{"compound": "molybdenum thermal ALD on Mo(110), precursor MoBr4, second reactant O2, third reactant CH3OH", "system": "doses: 10 Pa for 2 s then 100 Pa for 10 s then 100 Pa for 10 s, with 5 s purges", "method": "a mean-field microkinetic model on RPBE//rev-vdW-DF2 (worse than guessing on published processes)", "remark": "this model missed its lab check; saturation is unsure, as dense layers rebuild the surface; no growth of Mo, with solid Mo4O11 favoured; that may be false, as this functional puts deposition too far uphill", "net Mo loading per cycle at T = 100 °C [atoms/nm²]": 0.00, "net Mo loading per cycle at T = 200 °C [atoms/nm²]": 0.00}